{"compound": "monoclinic HfO2(001) between TaC(001) electrodes", "system": "model's 2 Hf atoms bonded to five O in the monoclinic HfO2(001) in a stack", "method": "PBEsol on r2SCAN geometries", "remark": "atoms' shifts narrowly missed their lab check; one small model of the interface; the shift's zero is unsure by a few tenths of an eV; the frozen core made Hf's shifts 21% too large in test molecules", "average initial-state Hf 4f BE shift vs. the mean BE in m-HfO2(001) at 3–5.5 Å from the metal [eV]": 0.04, "lowest initial-state Hf 4f XPS chemical shift, referenced to the average peak position in monoclinic HfO2(001) between 3 and 5.5 Å from the metal [eV]": -0.14, "highest initial-state ΔEB(Hf 4f) relative to the mean EB between 3 and 5.5 Å from the metal in monoclinic HfO2(001) [eV]": 0.23}